Simulation summary

We ran HSE06 hybrid DFT on the (0001) surface plane of Ba3Si6O12N2 in #147 (terminated by half a layer of Ba over Ba and 3 O, from the bulk band edges) and found that its ionization potential (IP) is 5.19 eV.
We ran r2SCAN+rVV10 on the (11-1) surface of Ge5Te4Se in C2/m (ending in half a plane of Ge over Te, Ge and Se, from the bulk band edges) and found that its ionization potential (IP) is 4.29 eV.
When the (001) surface plane of WCuSr2O6 in #87 (terminated by CuWO4 over O, from the bulk band edges) is calculated with HSE06 hybrid DFT, the ionization potential (IP) is 6.90 eV.
When the (110) surface plane of ordered BeTe0.5Se0.5 in #115 (terminated by half a layer of Be over TeSe, from the bulk band edges) is calculated with r2SCAN meta-GGA, the ionization potential (IP) is 6.07 eV.